First-principles data

When a Zr dopant on a Cd site (ZrCd) in rhombohedral cadmium metastannate (1 in 8) is calculated with TASK, the calculated widest DOS gap near the Fermi level EF is 2.519 eV and the calculated energy gap between occupied and unoccupied states is 0.000 eV. As measured, undoped CdSnO3 (ilmenite, R-3) has a band gap of 3.07 eV.
When orthorhombic Al12IrRh3 (#44) is calculated with DFT (LDA) (remark: doubtful: it includes the strain energy of another functional's geometry), the mixing enthalpy with respect to P63/mmc IrAl3 and P63/mmc RhAl3 is 1.735 meV/atom.
We ran DFT (LDA) on RbZnP (P-6m2) and found that its hole conductivity effective mass (directional harmonic mean) is 0.222 m_0.
We ran DFT (r2SCAN) on a Sb dopant on an In site (SbIn) in TlSe-type In0.5Ga0.5Te (#140) (1 in 8) and found that its unit-cell parameter a is 8.546 Å, its unit-cell parameter c is 6.731 Å and its relative change in volume per atom is -0.753 %.
We ran HSE12s on Zn substituting for Co (site 3 of 7) in FeCo7Ni2 (P3m1) (14.3% Zn) (remark: doubtful: the run may have ended in a false, metastable or unconverged electronic or spin state) and found that its electronic density of states near the Fermi level (within about 0.4 eV) is 0.380 states/eV per atom, its spin polarisation of the electronic states near the Fermi level is -45.70 %, its net spin magnetization integrated over the cell is 15.68 Bohr magnetons and its maximum spin magnetic moment on a single atom is 3.145 Bohr magnetons.
We ran HISS on ζ′-Au5Sn and found that its electronic density of states near the Fermi level (within about 0.4 eV) is 0.222 states/eV per atom.
When the tetragonal FeNi5 (110) surface (#123) (3.5 Å film) is calculated with EAM (force field), the specific surface energy is 1.85 J/m².
When Si substituting for Rh in NbRh3 (Pm-3m) (4.17% Si) is calculated with DFT (r2SCAN), the electronic density of states near the Fermi level (within about 0.4 eV) is 0.540 states/eV per atom.
When Sb substituting for Mn in Na2PbMnCl6 (R3) (1 in 4) is calculated with DFT (r2SCAN), the net spin magnetization integrated over the cell is 16 Bohr magnetons and the maximum spin magnetic moment on a single atom is 4.575 Bohr magnetons.
We ran DFT-PBEsol on trigonal Hg4Mg8S7Se4Te (#156) and found that its ΔHf is -0.92 eV atom⁻¹.
When the tetragonal Ir5Ta4Zn (110) surface (#123) (8.1 Å film) is calculated with r²SCAN+rVV10, the electronic density of states near the Fermi level (within about 0.2 eV) is 0.710 states/eV per atom.
We ran DFT (r2SCAN) on tetragonal CoNi2Pd (#123) and found that its cell volume per atom is 11.8 Å3/atom.
We ran vdW-DF3-opt1 on a neutral Te vacancy defect (VTe) (site 1 of 4) in rhombohedral ordered ZnSe0.5Te0.5 (#160) (48-atom cell, from the pure elements) (remark: doubtful: it includes the strain energy of another functional's geometry) and found that its ΔEf is 3.21 eV.
When the rhombohedral Ag3AuSe2 (10-10) surface (#155) (4.2 Å film) is calculated with MS-B86bl, the valence band maximum below the vacuum level is 5.12 eV.
When Ge substituting for Al in a sheet of MgAl2Se4 (1 in 8) is calculated with SevenNet-0+D3(BJ) (machine-learned potential), the ΔE_sub is 1.74 eV.
We ran PBEsol+DMFT on a neutral O vacancy defect (VO) (6-fold site) in tetragonal BaNi2O7Sn2 (#139) (24-atom cell) (remark: not the ground state) and found that its largest paramagnetic-state d-shell local moment at long times is 1.890 Bohr magnetons and its maximum instantaneous local moment of a d shell is 1.919 Bohr magnetons.
We ran DFT (r2SCAN) on a Pb dopant on a Mo site (Pb_Mo) (next to 3 Mo, 1 Ti and 12 V) in trigonal Mo3TiV8 (#156) (1 in 9) and found that its electronic density of states near the Fermi level (within about 0.4 eV) is 0.843 states/eV per atom.
When the trigonal Au2CoCuSn4 (11-20) surface (#156) (4.1 Å film) is calculated with r²SCAN+rVV10 (remark: doubtful: it includes the strain energy of another functional's geometry), the specific surface energy is 1.03 J/m².
When rhombohedral As3Se4 (#166) is calculated with r²SCAN+D3(BJ), the ΔHf is 0.01 eV atom⁻¹.
When the (10-11) surface of Ca4S3 (R-3m) (6.8 Å film) is calculated with hybrid DFT (HSE06) (remark: doubtful), the electronic density of states near the Fermi level (within about 0.2 eV) is 0.277 states/eV per atom.
When a neutral La-on-Pt antisite defect (LaPt) (4-fold site) in tetragonal As4La2Pt3Ru (#115) (30-atom cell) is calculated with DFT (r2SCAN), the average displacement of first-nearest-neighbor atoms away from the defect site is 0.218 Å and the displacement d_max of the most displaced host atom is 0.219 Å.
We ran r²SCAN+rVV10 on a N dopant on an O site (NO) (2-fold site) in monoclinic Br2H2O2PbSr (#8) (1 in 16) and found that its calculated energy gap between occupied and unoccupied states is 1.051 eV.
We ran PET-OMat-S (machine-learned potential) on the (11-20) surface of RbNaHg2Br6 (R-3) (3.6 Å film) (remark: doubtful: the cells may differ in a second way, such as a distortion that only some of them made, so their differences needn't come from the stated change) and found that its specific surface energy is 0.04 J/m².
We ran MACE-MPA-0 (machine-learned potential) on CsNa2TaSe2S2 (Fmm2) and found that its cell volume per atom is 32.5 Å3/atom.
When monoclinic Ir2SSb2Te (#4) is calculated with hybrid DFT (HSE06), the density is 10.77 g/cm³, the ⟨dNN⟩ is 2.550 Å, the unit-cell parameter a is 6.232 Å, the cell length b is 6.241 Å, the unit-cell parameter c is 6.243 Å and the conventional unit-cell parameter β is 91.38 degrees.
We ran DFT (r2SCAN) on monoclinic In5Se6Sn (#8) (far pair) (remark: doubtful) and found that its defect–defect interaction energy (negative if attractive) is 0.767 eV.
When a nanosheet of monoclinic HfSe3TeV (#8) (2 layers) is calculated with HSE06+D3(BJ), the electronic density of states near the Fermi level (within about 0.2 eV) is 0.236 states/eV per atom, the spin polarisation of the electronic states near the Fermi level is 47.39 % and the maximum spin magnetic moment on a single atom is 1.816 Bohr magnetons.
When the tetragonal Ba2O4Sc (100) surface (#139) (6.2 Å film) is calculated with DFT-PBEsol, the calculated VBM–CBM gap is 0.00 eV.
We ran r²SCAN+rVV10 on the monoclinic F4LiMn (010) surface (#14) (7.0 Å film) and found that its specific surface energy is 0.58 J/m².
We ran HSE12s on a neutral Sn vacancy (site 1 of 2) in CaSn2Bi2 (Cmcm) (30-atom cell) and found that its electronic density of states near the Fermi level (within about 0.4 eV) is 0.419 states/eV per atom.
When tetragonal CoMn3 (#139) is calculated with DFT-PBEsol (remark: doubtful), the unit-cell parameter a is 3.471 Å and the unit-cell parameter c is 13.87 Å.
When a neutral H interstitial in MnCoNi6 (C2/m) (32-atom cell, from the pure elements) is calculated with DFT (LDA) (remark: doubtful: it includes the strain energy of another functional's geometry), the ΔEf is -0.62 eV.